Simulation summary

Compound, Symmetry, System, Method, Remark, Result
amorphous In2O3 with an amorphous HfO2 overlayer, -, Hf atom (bonded to 5 O at 2.03 to 2.37 Å and 1 N at 2.12 Å; bonded to the added N; 0.5 Å into the amorphous HfO2 from the interface) at an O vacancy with added N (charge -1; at the interface) in a stack, PBEsol ΔSCF on HSE06 geometries, atoms' shifts narrowly missed their lab check; one small model of the interface; the frozen core made Hf's shifts 21% too large in test molecules, core-level Hf 4f binding-energy shift (relative to the same atom without the defect) -0.57 eV; initial-state part of the Hf 4f shift (relative to the same atom without the defect) -0.48 eV; final-state (screening) part of the Hf 4f shift (relative to the same atom without the defect) -0.09 eV
monoclinic HfO2, P2_1/c, "H at an interstitial site next to a La atom occupying a Hf lattice site, charge -2, atom: Hf with 7 O at 1.98 to 2.33 Å and 1 H at 2.10 Å, 2.1 Å from the defect", r2SCAN ΔSCF, "such values missed their lab check, which had only other elements; the frozen core may make Hf's shifts 10 to 20% too large", core-level Hf 4f binding-energy shift (relative to the perfect crystal) -0.68 eV; initial-state part of the Hf 4f shift (relative to the perfect crystal) -0.55 eV; final-state (screening) part of the Hf 4f shift (relative to the perfect crystal) -0.13 eV
amorphous Al2O3 with an amorphous HfO2 overlayer, -, Hf atom (bonded to 6 O at 2.05 to 2.26 Å; 2.6 Å from the defect's centre; 3.4 Å into the amorphous HfO2 from the interface) at an O vacancy (charge 0; 5.1 Å into the amorphous HfO2 from the interface) in a stack, PBEsol ΔSCF on HSE06 geometries, atoms' shifts narrowly missed their lab check; one small model of the interface; the frozen core made Hf's shifts 21% too large in test molecules, core-level Hf 4f binding-energy shift (relative to the mean line inside the amorphous HfO2 without the defect) -0.35 eV; initial-state part of the Hf 4f shift (relative to the mean line inside the amorphous HfO2 without the defect) 0.03 eV; final-state (screening) part of the Hf 4f shift (relative to the mean line inside the amorphous HfO2 without the defect) -0.38 eV
"HfO2 (monoclinic, (001) orientation) on SiO2 (amorphous)", -, Hf atom (bonded to 5 O at 1.92 to 2.18 Å; 3.6 Å from the defect's centre; 1.2 Å into the monoclinic HfO2 from the interface) at an O vacancy (charge +2; 3.4 Å into the monoclinic HfO2 from the interface) in a stack, HSE06 ΔSCF, atoms' shifts narrowly missed their lab check; one small model of the interface; atoms move off their sites; the defect has rebonded away from its first site; the frozen core made Hf's shifts 21% too large in test molecules, core-level Hf 4f binding-energy shift (relative to the mean line inside the monoclinic HfO2 without the defect) 1.16 eV
HfO2/SiO2 on Si(001), -, Hf atom (bonded to 5 O at 1.98 to 2.29 Å; 2.1 Å from the defect's centre; 1.2 Å into the amorphous HfO2 from the SiO2/HfO2 interface nearest the channel's upper face) at an O vacancy (charge 0; 2.7 Å into the amorphous HfO2 from the SiO2/HfO2 interface nearest the channel's upper face) in a stack, PBEsol ΔSCF on HSE06 geometries, atoms' shifts narrowly missed their lab check; one small model of the interface; a final state kept from drawing electrons into an empty level; the frozen core made Hf's shifts 21% too large in test molecules, core-level Hf 4f binding-energy shift (relative to the mean line inside the amorphous HfO2 without the defect) -0.66 eV; initial-state part of the Hf 4f shift (relative to the mean line inside the amorphous HfO2 without the defect) -0.39 eV; final-state (screening) part of the Hf 4f shift (relative to the mean line inside the amorphous HfO2 without the defect) -0.27 eV